Calculated properties

HfBaGe2Cl (Cc) (-1.2% uniaxial strain along [100]) was studied in PBE, where its density of electronic states g(E) within roughly 0.2 eV on either side of the Fermi level equals 0.418 states/eV per atom, its strain energy equals 0.703 meV atom⁻¹ and its uniaxial stress (+ tensile, − compressive) equals -0.567 GPa.

NiRhFe2 (P4/mmm) (-0.75% uniaxial strain along [001]) was studied in PBE, where its density of electronic states g(E) within roughly 0.2 eV on either side of the Fermi level equals 1.011 states/eV per atom, its degree of spin polarisation around E_F equals -73.33 %, its largest atomic spin magnetic moment equals 3.163 Bohr magnetons, its strain energy equals 0.436 meV atom⁻¹ and its uniaxial stress (+ tensile, − compressive) equals -1.499 GPa.

WVS4 (P-6m2) (-3% biaxial strain in the (0001) plane, other dimensions held) was studied in PBE, where its density of electronic states g(E) within roughly 0.2 eV on either side of the Fermi level equals 0.343 states/eV per atom, its degree of spin polarisation around E_F equals -19.29 % and its largest atomic spin magnetic moment equals 0.680 Bohr magnetons.

A free-standing 2D crystal of VW2S5Se was studied in PBE, where its density of electronic states g(E) within roughly 0.2 eV on either side of the Fermi level equals 0.356 states/eV per atom, its degree of spin polarisation around E_F equals 4.41 % and its largest atomic spin magnetic moment equals 0.427 Bohr magnetons.

GaInSe2Te (R3m) (at 3 GPa) was studied in LDA, where its density of electronic states g(E) within roughly 0.2 eV on either side of the Fermi level equals 0.268 states/eV per atom.

W2CO (P-6m2) (at 15 GPa) was studied in AM05, where its density of electronic states g(E) within roughly 0.2 eV on either side of the Fermi level equals 0.475 states/eV per atom and its average v_F equals 5.846 10⁵ m/s.

CuIn2 (Fm-3m) (at 20 GPa, started as I4/mmm) was studied in SCAN, where its density of electronic states g(E) within roughly 0.2 eV on either side of the Fermi level equals 0.238 states/eV per atom, its average v_F equals 14.10 10⁵ m/s and its enthalpy difference with respect to the Fm-3m structure equals 0.00 meV atom⁻¹.

Within PBE, NaIn (Fd-3m) is found to have a density of electronic states g(E) within roughly 0.2 eV on either side of the Fermi level of 0.270 states/eV per atom and an average v_F of 7.446 10⁵ m/s.

Within LDA, IrPt2PdSi4 (Pm) (+1.5% uniaxial strain along [001]) is found to have a density of electronic states g(E) within roughly 0.2 eV on either side of the Fermi level of 0.255 states/eV per atom.

Within GFN1-xTB (tight binding), MoNbS4 (P-6m2) (+0.5% uniaxial strain along [11-20]) is found to have a density of electronic states g(E) within roughly 0.2 eV on either side of the Fermi level of 0.746 states/eV per atom, a strain energy of 0.195 meV atom⁻¹ and a uniaxial stress (+ tensile, − compressive) of 0.595 GPa.

Within r2SCAN, WTaCSi (R3m) is found to have a density of electronic states g(E) within roughly 0.2 eV on either side of the Fermi level of 0.692 states/eV per atom and an average v_F of 4.322 10⁵ m/s.

omega-phase Ti was studied in PBE, where its density of electronic states g(E) within roughly 0.2 eV on either side of the Fermi level equals 0.978 states/eV per atom, its average v_F equals 2.214 10⁵ m/s and its energy relative to hcp equals -5.43 meV atom⁻¹.

Within PBEsol, Fe5Pt3Ni2 (P4/mmm) (-0.75% uniaxial strain along [100]) is found to have a density of electronic states g(E) within roughly 0.2 eV on either side of the Fermi level of 0.687 states/eV per atom, a degree of spin polarisation around E_F of -43.51 %, a largest atomic spin magnetic moment of 2.745 Bohr magnetons, a strain energy of 0.682 meV atom⁻¹ and a uniaxial stress (+ tensile, − compressive) of -2.358 GPa.

AlNiCoRu (F-43m) was studied in r2SCAN (remark: doubtful), where its density of electronic states g(E) within roughly 0.2 eV on either side of the Fermi level equals 0.697 states/eV per atom and its degree of spin polarisation around E_F equals -51.19 %.

Within PBE, cubic MoSrO3 (Pm-3m) is found to have a density of electronic states g(E) within roughly 0.2 eV on either side of the Fermi level of 0.373 states/eV per atom.

Within GFN1-xTB (tight binding), Ti2FeS2Se2 (C2/m) (at 5 GPa) (remark: doubtful: it relaxed to a cell whose proportions differ from the given one's by over 8%) is found to have a density of electronic states g(E) within roughly 0.2 eV on either side of the Fermi level of 1.870 states/eV per atom.